Calculated properties

compound & symmetry & case & functional & remark & result \\
\hline
Mg3Y3RhCuZn & P3 & neutral Y vacancy, 27-atom cell & PBEsol & - & density of states N(E) averaged over approximately E_F ± 0.4 eV 0.739 states/eV per atom \\
Nb2C & Pnma & W substituting for Nb (site 2 of 2), 1 in 16 & HSEsol+SOC & - & density of states N(E) averaged over approximately E_F ± 0.4 eV 0.226 states/eV per atom \\
triclinic Au8CdCu5Zn2 & P-1, #2 & intermediate pair & r²SCAN+SOC & - & density of states N(E) averaged over approximately E_F ± 0.4 eV 0.295 states/eV per atom \\
trigonal Cu3In3Ni4 & P-3m1, #164 & substitutional Zn impurity at the Cu site (6-fold site), 1 out of 9 & PBEsol & - & density of states N(E) averaged over approximately E_F ± 0.4 eV 0.568 states/eV per atom \\
monoclinic CuI6Zr & C2, #5 & neutral I vacancy (next to 1 Zr), 32-atom supercell & rVV10 & doubtful: the moment doesn't fit the electron count, so bands are partly filled on this k-mesh & density of states N(E) averaged over approximately E_F ± 0.4 eV 0.593 states/eV per atom; near-E_F spin polarization -7.69 %; net magnetic moment of the simulation cell (spin only) 2.41 Bohr magnetons; largest local magnetic moment (spin contribution) 0.254 Bohr magnetons \\
SrZn2Al6 & P4/mmm & neutral Sr vacancy, 36-atom cell & HSE03 & - & density of states N(E) averaged over approximately E_F ± 0.4 eV 0.373 states/eV per atom \\
orthorhombic Mo3Nb2Ta & Pmma, #51 & neutral Ta-on-Nb antisite (next to 4 Mo and 4 Nb), 24-atom supercell & HSEsol & - & density of states N(E) averaged over approximately E_F ± 0.4 eV 0.640 states/eV per atom \\
Cu3Au-type MnNi3 & - & substitutional Fe impurity at the Ni site, 1 out of 24 & r2SCAN & - & density of states N(E) averaged over approximately E_F ± 0.4 eV 0.628 states/eV per atom; near-E_F spin polarization -27.41 %; net magnetic moment of the simulation cell (spin only) 46.89 Bohr magnetons; largest local magnetic moment (spin contribution) 3.629 Bohr magnetons \\
monoclinic La2NiPdZn & Cm, #8 & - & PBEsol & - & density of states N(E) averaged over approximately E_F ± 0.4 eV 0.781 states/eV per atom; Hill shear modulus 22.81 GPa; E_VRH 62.68 GPa; alloy formation enthalpy from the Immm parent compounds La2Ni2Zn and La2Pd2Zn 6.946 meV/atom; Hill-averaged Poisson ratio 0.374; polycrystalline longitudinal sound velocity 3.740 km s⁻¹ \\
Nb8As3P5 & Pmm2 & Ta substituting for Nb (site 8 of 8), 12.5% Ta & r²SCAN+SOC & - & density of states N(E) averaged over approximately E_F ± 0.4 eV 0.236 states/eV per atom \\
cubic Cu3Ni & Pm-3m, #221 & - & r2SCAN & - & density of states N(E) averaged over approximately E_F ± 0.4 eV 0.653 states/eV per atom \\
monoclinic C2GeSi4 & Cm, #8 & - & SCAN & - & density of states N(E) averaged over approximately E_F ± 0.4 eV 0.163 states/eV per atom \\
trigonal CN2Nb2Zr & P-3m1, #164 & substitutional Pb impurity at the Zr site, 1 out of 4 & PBEsol & - & density of states N(E) averaged over approximately E_F ± 0.4 eV 0.346 states/eV per atom \\
TaWSi2C4 & Cm & - & PBEsol & - & density of states N(E) averaged over approximately E_F ± 0.4 eV 0.311 states/eV per atom \\
orthorhombic Al13Mg3 & Amm2, #38 & - & r²SCAN+rVV10 & - & density of states N(E) averaged over approximately E_F ± 0.4 eV 0.324 states/eV per atom \\
tetragonal Cl4Cs2I2Nb & I4/mmm, #139 & neutral I vacancy, 36-atom supercell & r²SCAN-L & - & density of states N(E) averaged over approximately E_F ± 0.4 eV 0.846 states/eV per atom \\
trigonal C3NbTi2 & P-3m1, #164 & neutral H interstitial, 24-atom supercell & PBEsol & - & density of states N(E) averaged over approximately E_F ± 0.4 eV 0.271 states/eV per atom \\
rhombohedral Al4C6Ti3 & R-3m, #166 & - & PBEsol & - & density of states N(E) averaged over approximately E_F ± 0.4 eV 0.173 states/eV per atom \\
V9Te8 & P1 & - & PBEsol & - & density of states N(E) averaged over approximately E_F ± 0.4 eV 0.729 states/eV per atom \\
trigonal HfPdSi & P31m, #157 & neutral Pd-on-Si antisite (next to 3 Hf and 6 Pd), 27-atom supercell & LDA & doubtful: the average over energy may be far from the value at the Fermi level itself, and can even change the other way & density of states N(E) averaged over approximately E_F ± 0.4 eV 0.473 states/eV per atom \\
monoclinic Ga9Sr5 & C2/m, #12 & neutral Sr vacancy (18-fold site), 42-atom supercell & r²SCAN-L & - & density of states N(E) averaged over approximately E_F ± 0.4 eV 0.387 states/eV per atom \\
tetragonal CoPt2W & I4/mmm, #139 & - & r2SCAN & - & density of states N(E) averaged over approximately E_F ± 0.4 eV 0.928 states/eV per atom; near-E_F spin polarization -39.81 %; largest local magnetic moment (spin contribution) 1.674 Bohr magnetons \\
inverse perovskite AlCCe3 & - & substitutional Zn impurity at the Al site, 1 out of 8 & r2SCAN & - & density of states N(E) averaged over approximately E_F ± 0.4 eV 1.392 states/eV per atom; near-E_F spin polarization 51.05 %; largest local magnetic moment (spin contribution) 0.689 Bohr magnetons \\
triclinic Mo5Nb5Si6 & P1, #1 & neutral N interstitial, 32-atom supercell & HSE12s & - & density of states N(E) averaged over approximately E_F ± 0.4 eV 0.461 states/eV per atom \\